Computed values

amorphous phase of AlN, reaction Al-N + CH3OH → Al-OCH3 + H-N of one molecule with one Al-N bond, at a typical 1.87 Å bond making Al–N–Al angles of 110° and 114°, target Al bonded to 4 N, leaving N to 3 Al by PBE0-D3(BJ) on r2SCAN+rVV10 geometries (remark: a learned potential made the glass) => theoretical gap of the cell at Γ (before the molecule comes) 4.45 eV
amorphous phase of GeSe, reaction Ge-Ge + H2S → Ge-SH + H-Ge of one molecule with one Ge-Ge bond, at a representative 2.6 Å bond whose attacked Ge binds 3 Se and 1 Ge and whose leaving Ge binds 2 Se and 1 Ge at 94° and 103° to the bond by PBE0-D3(BJ) on r2SCAN+rVV10 geometries (remark: a learned potential made the glass) => theoretical gap of the cell at Γ (before the molecule comes) 1.92 eV, theoretical gap of the cell at Γ (with the molecule beside it, before it reacts) 1.99 eV
amorphous ZnSnO3, reaction Sn-O + H2 → Sn-H + H-O of one molecule with one Sn-O bond, at one 2.11 Å bond picked for a low transition state, with the attacked Sn bonded to 6 O, and the leaving O to 1 Zn and 2 Sn at angles of 116° and 133° to the bond by PBE0-D3(BJ) on r2SCAN+rVV10 geometries (remark: a learned potential made the glass) => theoretical gap of the cell at Γ (before the molecule comes) 3.13 eV
amorphous SiBCN (hydrogen content 8 at.%, cell composition Si<sub>28</sub>B<sub>24</sub>N<sub>54</sub>C<sub>8</sub>H<sub>10</sub>), reaction Si-N + CH3OH → Si-OCH3 + H-N of one molecule with one Si-N bond, local geometry of one site picked for low-energy transition and final states: 1.84 Å bond from the attacked Si (4 N ligands) to the leaving N (bound to 3 Si, angles to the bond 108° and 129°) by PBE0-D3(BJ) on r2SCAN+rVV10 geometries (remark: the glass is a bond-switching model; this glass's gap and easiest reactions may be those of defects) => theoretical gap of the cell at Γ (before the molecule comes) 4.30 eV, theoretical gap of the cell at Γ (with the molecule beside it, before it reacts) 4.39 eV, theoretical gap of the cell at Γ (at the transition state) 4.35 eV, theoretical gap of the cell at Γ (in the product) 4.38 eV
amorphous phase of ZrO<sub>2</sub>, reaction Zr-O + HBr → Zr-Br + H-O of one molecule with one Zr-O bond, single reaction site picked for a low TS: breaking bond 1.94 Å, first shell of attacked Zr 6 O, first shell of leaving O 2 Zr, angle at leaving atom 150° by r2SCAN+rVV10 (remark: a learned potential made the glass) => theoretical gap of the cell at Γ (before the molecule comes) 4.16 eV
amorphous phase of GeSe<sub>2</sub>, reaction Ge-Se + H2S → Ge-SH + H-Se of one molecule with one Ge-Se bond, single reaction site picked for a low TS: breaking bond 2.44 Å, first shell of attacked Ge 2 Se, first shell of leaving Se 2 Ge, angle at leaving atom 94° by PBE0-D3(BJ) on r2SCAN+rVV10 geometries (remark: a learned potential made the glass; the attacked bond doesn't fully break) => theoretical gap of the cell at Γ (at the transition state) 2.32 eV, theoretical gap of the cell at Γ (in the product) 2.35 eV
Si<sub>36</sub>O<sub>75</sub>H<sub>6</sub> model of amorphous SiO<sub>2</sub> with a 1:6 OH-to-Si ratio, reaction Si-OH + HBr → Si-Br + H2O of one molecule with one Si-OH bond, for cleavage of one typical Si–O bond of length 1.61 Å, Si center bound to 4 O, departing O bound to 1 H and 1 Si, Si–O–H angle 125° by PBE0-D3(BJ) on r2SCAN+rVV10 geometries (remark: the glass is a bond-switching model; a higher saddle may lie on the way) => theoretical gap of the cell at Γ (at the transition state) 6.20 eV
amorphous phase of CaMgSi<sub>2</sub>O<sub>6</sub>, reaction Si-O + HF → Si-F + H-O of one molecule with one Si-O bond, one site chosen for a low-lying TS, bond length 1.62 Å, attacked Si neighbors: 4 O, leaving O neighbors: 1 Si + 2 Mg, angles to the bond: 110°, 120° by PBE0-D3(BJ) on r2SCAN+rVV10 geometries (remark: a learned potential made the glass; the attacked bond doesn't fully break) => theoretical gap of the cell at Γ (in the product) 6.54 eV
amorphous phase of As<sub>2</sub>Se<sub>3</sub>, reaction As-As + HCl → As-Cl + H-As of one molecule with one As-As bond, at a representative 2.48 Å bond whose attacked As binds 2 Se and 1 As and whose leaving As binds 2 Se and 1 As at 97° and 102° to the bond by PBE0-D3(BJ) on r2SCAN+rVV10 geometries (remark: a learned potential made the glass; the attacked bond doesn't fully break) => theoretical gap of the cell at Γ (at the transition state) 2.25 eV, theoretical gap of the cell at Γ (in the product) 2.52 eV
amorphous phase of Zn<sub>2</sub>SiO<sub>4</sub>, reaction Zn-O + HF → Zn-F + H-O of one molecule with one Zn-O bond, a single bond of length 2.01 Å selected for low TS energy, target Zn bound to 4 O, departing O bound to 1 Si plus 3 Zn at 106°, 112° and 113° from the bond by r2SCAN+rVV10 (remark: a learned potential made the glass; the molecule falls apart with no barrier) => theoretical gap of the cell at Γ (in the product) 2.94 eV
Si<sub>52</sub>N<sub>56</sub>H<sub>16</sub> model of Si-rich a-SiN:H with 13% hydrogen content, reaction Si-N + HBr → Si-Br + H-N of one molecule with one Si-N bond, at one 1.82 Å bond picked as typical, with the attacked Si bonded to 3 N and 1 Si, and the leaving N to 3 Si at angles of 104° and 113° to the bond by PBE0-D3(BJ) on r2SCAN+rVV10 geometries (remark: the glass is a bond-switching model; the molecule falls apart with no barrier; the attacked bond doesn't fully break) => theoretical gap of the cell at Γ (in the product) 4.03 eV
amorphous phase of SnO<sub>2</sub>, reaction Sn-O + H2O → Sn-OH + H-O of one molecule with one Sn-O bond, breaking one 2.05 Å bond, chosen for its low saddle-point energy, between an attacked Sn with 5 O ligands and a leaving O linking 3 Sn at 106° and 126° to the bond by PBE0-D3(BJ) on r2SCAN+rVV10 geometries (remark: a learned potential made the glass; the attacked bond doesn't fully break) => theoretical gap of the cell at Γ (at the transition state) 3.18 eV, theoretical gap of the cell at Γ (in the product) 3.09 eV
amorphous SiOₓ with x = 1.75 (modelled as Si40O70), reaction Si-O + H2 → Si-H + H-O of one molecule with one Si-O bond, at one 1.62 Å bond picked as typical, with the attacked Si bonded to 4 O, and the leaving O to 2 Si at an angle of 125° to the bond by PBE0-D3(BJ) on r2SCAN+rVV10 geometries (remark: the glass is a bond-switching model) => theoretical gap of the cell at Γ (before the molecule comes) 6.75 eV, theoretical gap of the cell at Γ (with the molecule beside it, before it reacts) 6.73 eV, theoretical gap of the cell at Γ (at the transition state) 6.66 eV, theoretical gap of the cell at Γ (in the product) 6.69 eV
amorphous phase of Al<sub>3</sub>O<sub>3</sub>N, reaction Al-N + NH3 → Al-NH2 + H-N of one molecule with one Al-N bond, scissile bond 2.04 Å, one site picked for a low-lying TS, Al reaction center bound to 1 O and 3 N, departing N bound to 4 Al at 107°, 110° and 112° from the scissile bond by PBE0-D3(BJ) on r2SCAN+rVV10 geometries (remark: a learned potential made the glass) => theoretical gap of the cell at Γ (before the molecule comes) 5.61 eV, theoretical gap of the cell at Γ (with the molecule beside it, before it reacts) 5.16 eV, theoretical gap of the cell at Γ (at the transition state) 5.32 eV, theoretical gap of the cell at Γ (in the product) 5.83 eV
amorphous BN with sp² bonding, reaction B-N + HCl → B-Cl + H-N of one molecule with one B-N bond, breaking one 1.45 Å bond, chosen for its low saddle-point energy, between an attacked B with 3 N ligands and a leaving N linking 3 B at 112° and 115° to the bond by PBE0-D3(BJ) on r2SCAN+rVV10 geometries (remark: the glass is a bond-switching model) => theoretical gap of the cell at Γ (before the molecule comes) 4.03 eV, theoretical gap of the cell at Γ (with the molecule beside it, before it reacts) 4.01 eV
amorphous phase of TiO<sub>2</sub>, reaction Ti-O + HBr → Ti-Br + H-O of one molecule with one Ti-O bond, at one 2.08 Å bond selected for low transition-state and product energies, attacked Ti coordinated by 5 O, leaving O by 2 Ti, Ti–O–Ti angle 143° by PBE0-D3(BJ) on r2SCAN+rVV10 geometries (remark: a learned potential made the glass) => theoretical gap of the cell at Γ (before the molecule comes) 4.97 eV
hydrogenated amorphous silicon carbide (a-SiC:H, 42 at.% H, Si<sub>40</sub>C<sub>44</sub>H<sub>60</sub> cell), reaction Si-C + HBr → Si-Br + H-C of one molecule with one Si-C bond, one 1.9 Å bond, chosen for its low-lying saddle point, between the attacked Si (bonded to 4 C) and the leaving C (bonded to 4 Si, at 84°, 104° and 136° to the bond) by r2SCAN+rVV10 (remark: the glass is a bond-switching model; the highest of 2 saddles) => theoretical gap of the cell at Γ (at the transition state) 2.26 eV
BPSG (Si<sub>28</sub>B<sub>6</sub>P<sub>4</sub>O<sub>75</sub> model, Si:B:P = 14:3:2), reaction P=O + H2 → P(H)-OH of one molecule with one P=O bond, for a typical P=O bond of 1.45 Å, d(P–O) = 1.45, 1.57, 1.57, 1.58 Å at the attacked P, doubly bonded O coordinated to 1 P by PBE0-D3(BJ) on r2SCAN+rVV10 geometries (remark: the glass is a bond-switching model) => theoretical gap of the cell at Γ (before the molecule comes) 7.81 eV, theoretical gap of the cell at Γ (with the molecule beside it, before it reacts) 7.86 eV, theoretical gap of the cell at Γ (at the transition state) 6.05 eV, theoretical gap of the cell at Γ (in the product) 7.71 eV
amorphous phase of InGaZnO<sub>4</sub>, reaction Zn-O + HCl → Zn-Cl + H-O of one molecule with one Zn-O bond, attack on Zn in one ZnO4 unit, breaking a representative 2.01 Å bond to O with 2 Zn and 2 In neighbors at 107°, 118° and 127° to that bond by PBE0-D3(BJ) on r2SCAN+rVV10 geometries (remark: a learned potential made the glass; the molecule falls apart with no barrier) => theoretical gap of the cell at Γ (in the product) 3.37 eV
amorphous phase of GeO<sub>2</sub>, reaction Ge-O + HCl → Ge-Cl + H-O of one molecule with one Ge-O bond, single reaction site picked for a low TS: breaking bond 1.75 Å, first shell of attacked Ge 4 O, first shell of leaving O 2 Ge, angle at leaving atom 128° by r2SCAN+rVV10 (remark: a learned potential made the glass) => theoretical gap of the cell at Γ (before the molecule comes) 3.92 eV, theoretical gap of the cell at Γ (with the molecule beside it, before it reacts) 3.51 eV, theoretical gap of the cell at Γ (in the product) 3.78 eV
amorphous SiOCN (hydrogen content 11 at.%, cell composition Si<sub>40</sub>O<sub>40</sub>N<sub>18</sub>C<sub>10</sub>H<sub>14</sub>), reaction Si-C + H2S → Si-SH + H-C of one molecule with one Si-C bond, one typical site, d(Si–C) = 1.86 Å, ∠Si–C–X = 109°, 110° and 112° to this bond, attacked Si coordination 2 O + 1 N + 1 C, leaving C coordination 2 H + 2 Si by PBE0-D3(BJ) on r2SCAN+rVV10 geometries (remark: the glass is a bond-switching model) => theoretical gap of the cell at Γ (before the molecule comes) 6.46 eV, theoretical gap of the cell at Γ (with the molecule beside it, before it reacts) 6.25 eV, theoretical gap of the cell at Γ (at the transition state) 5.03 eV, theoretical gap of the cell at Γ (in the product) 6.18 eV
amorphous phase of Ga<sub>2</sub>O<sub>3</sub>, reaction Ga-O + NH3 → Ga-NH2 + H-O of one molecule with one Ga-O bond, at one 1.79 Å bond selected for low transition-state and product energies, attacked Ga coordinated by 4 O, leaving O by 2 Ga, Ga–O–Ga angle 103° by PBE0-D3(BJ) on r2SCAN+rVV10 geometries (remark: a learned potential made the glass; the attacked bond doesn't fully break) => theoretical gap of the cell at Γ (at the transition state) 4.04 eV, theoretical gap of the cell at Γ (in the product) 4.35 eV
amorphous SiCN:H with a hydrogen content of 21 at.% (simulation cell Si<sub>46</sub>N<sub>32</sub>C<sub>26</sub>H<sub>28</sub>), reaction Si-H + H2 → Si-H + H2 of one molecule with one Si-H bond, r(Si–H) = 1.47 Å, one bond selected for low E<sub>TS</sub>, attacked Si CN = 1 (H) + 2 (N) + 1 (C), leaving H CN = 1 (Si) by PBE0-D3(BJ) on r2SCAN+rVV10 geometries (remark: the glass is a bond-switching model; this glass's gap and easiest reactions may be those of defects; the highest of 2 saddles; the H passes by way of another atom) => theoretical gap of the cell at Γ (at the transition state) 4.50 eV
amorphous phase of Ta<sub>3</sub>N<sub>5</sub>, reaction Ta-N + H2S → Ta-SH + H-N of one molecule with one Ta-N bond, breaking one 2.06 Å bond, chosen for its low saddle-point energy, between an attacked Ta with 6 N ligands and a leaving N linking 3 Ta at 100° and 144° to the bond by PBE0-D3(BJ) on r2SCAN+rVV10 geometries (remark: a learned potential made the glass; the molecule falls apart with no barrier; the search may have missed a lower form) => theoretical gap of the cell at Γ (in the product) 2.63 eV
phosphosilicate glass (PSG) with P:Si = 1:8 (Si<sub>32</sub>P<sub>4</sub>O<sub>74</sub> model), reaction P-O + H2S → P-SH + H-O of one molecule with one P-O bond, d(P–O) = 1.59 Å, site selected for a low-lying TS and product, P attacked (4 O neighbours), O leaving (1 P + 1 Si, at 136° to the bond) by PBE0-D3(BJ) on r2SCAN+rVV10 geometries (remark: the glass is a bond-switching model) => theoretical gap of the cell at Γ (before the molecule comes) 7.93 eV, theoretical gap of the cell at Γ (with the molecule beside it, before it reacts) 5.93 eV, theoretical gap of the cell at Γ (in the product) 7.00 eV
amorphous phase of In<sub>2</sub>O<sub>3</sub>, reaction In-O + HCl → In-Cl + H-O of one molecule with one In-O bond, reaction at one typical 2.27 Å bond, where the attacked In has 5 O ligands and the departing O binds 4 In at 89°, 92° and 115° to that bond by PBE0-D3(BJ) on r2SCAN+rVV10 geometries (remark: a learned potential made the glass; the molecule falls apart with no barrier) => theoretical gap of the cell at Γ (in the product) 2.87 eV
amorphous phase of SrTiO<sub>3</sub>, reaction Sr-O + HCl → Sr-Cl + H-O of one molecule with one Sr-O bond, a single bond of length 2.48 Å selected for low TS energy, target Sr bound to 7 O, departing O bound to 1 Ti plus 3 Sr at 96°, 98° and 156° from the bond by PBE0-D3(BJ) on r2SCAN+rVV10 geometries (remark: a learned potential made the glass) => theoretical gap of the cell at Γ (before the molecule comes) 5.25 eV
amorphous phase of Nb<sub>2</sub>O<sub>5</sub>, reaction Nb-O + HF → Nb-F + H-O of one molecule with one Nb-O bond, single reaction site picked for a low TS: breaking bond 1.79 Å, first shell of attacked Nb 6 O, first shell of leaving O 2 Nb, angle at leaving atom 144° by PBE0-D3(BJ) on r2SCAN+rVV10 geometries (remark: a learned potential made the glass; the molecule falls apart with no barrier; the attacked bond doesn't fully break) => theoretical gap of the cell at Γ (in the product) 5.11 eV
amorphous phase of Na<sub>2</sub>Si<sub>2</sub>O<sub>5</sub>, reaction Na-O + NH3 → Na-NH2 + H-O of one molecule with one Na-O bond, for cleavage of one typical Na–O bond of length 2.33 Å, Na center bound to 5 O, departing O bound to 1 Si and 3 Na, angles at O of 94°, 101° and 113° to the bond by r2SCAN+rVV10 (remark: a learned potential made the glass) => theoretical gap of the cell at Γ (before the molecule comes) 4.05 eV, theoretical gap of the cell at Γ (with the molecule beside it, before it reacts) 4.18 eV
amorphous phase of La<sub>2</sub>Hf<sub>2</sub>O<sub>7</sub>, reaction La-O + NH3 → La-NH2 + H-O of one molecule with one La-O bond, reaction at one typical 2.57 Å bond, where the attacked La has 6 O ligands and the departing O binds 4 La at 97°, 98° and 146° to that bond by PBE0-D3(BJ) on r2SCAN+rVV10 geometries (remark: a learned potential made the glass; the attacked bond doesn't fully break; a higher saddle may lie on the way) => theoretical gap of the cell at Γ (at the transition state) 5.21 eV
amorphous phase of Hf<sub>2</sub>Si<sub>2</sub>O<sub>5</sub>N<sub>2</sub>, reaction Si-O + HBr → Si-Br + H-O of one molecule with one Si-O bond, for one representative 1.67 Å Si–O bond, attacked Si coordinated by 2 O and 2 N, leaving O by 2 Si, Si–O–Si angle 129° by PBE0-D3(BJ) on r2SCAN+rVV10 geometries (remark: a learned potential made the glass) => theoretical gap of the cell at Γ (before the molecule comes) 4.85 eV, theoretical gap of the cell at Γ (with the molecule beside it, before it reacts) 4.84 eV, theoretical gap of the cell at Γ (in the product) 4.78 eV
amorphous phase of Si<sub>2</sub>N<sub>2</sub>O, reaction Si-O + CH3OH → Si-OCH3 + H-O of one molecule with one Si-O bond, for one representative 1.64 Å Si–O bond, attacked Si coordinated by 1 O and 3 N, leaving O by 2 Si, Si–O–Si angle 128° by r2SCAN+rVV10 (remark: a learned potential made the glass; the attacked bond doesn't fully break) => theoretical gap of the cell at Γ (at the transition state) 3.45 eV, theoretical gap of the cell at Γ (in the product) 3.63 eV